{"compound": "LiSc3", "space_group": "Pm-3m", "method": "DFT-PBE", "remark": "doubtful", "density of states within about 0.4 eV of the Fermi level [states/eV per atom]": 1.886}
{"compound": "WMoRu6", "space_group": "P-6m2", "system": "neutral Ru vacancy (site 2 of 2), 24-atom cell", "method": "DFT-PBE", "density of states within about 0.4 eV of the Fermi level [states/eV per atom]": 0.965}
{"compound": "AsCd2PPt10", "space_group": "I4/mmm", "method": "DFT-PBEsol", "remark": "doubtful", "density of states within about 0.4 eV of the Fermi level [states/eV per atom]": 0.429}
{"compound": "InGaSbAs", "space_group": "R3m", "system": "Pb substituting for In, 1 in 7", "method": "SCAN", "remark": "doubtful", "density of states within about 0.4 eV of the Fermi level [states/eV per atom]": 0.182}
{"compound": "N3TaTiW", "space_group": "P3m1", "system": "V_N^{0} (next to 3 Ta and 3 W), supercell of 24 atoms", "method": "DFT (LDA)", "density of states within about 0.4 eV of the Fermi level [states/eV per atom]": 0.487}
{"compound": "Cr2SiTe6", "space_group": "P-3m1", "method": "vdW-DF-cx", "density of states within about 0.4 eV of the Fermi level [states/eV per atom]": 0.498, "spin polarisation near the Fermi level [%]": 36.13, "largest spin moment on one atom [μB]": 2.941}
{"compound": "AuCoZr4", "space_group": "I422", "system": "Zr_Co^{0}, supercell of 24 atoms", "method": "DFT-PBE", "density of states within about 0.4 eV of the Fermi level [states/eV per atom]": 1.303}
{"compound": "CHfMoN", "space_group": "P3", "system": "Ru_Mo (6-fold site), 1 of 9 replaced", "method": "RPBE", "density of states within about 0.4 eV of the Fermi level [states/eV per atom]": 0.292}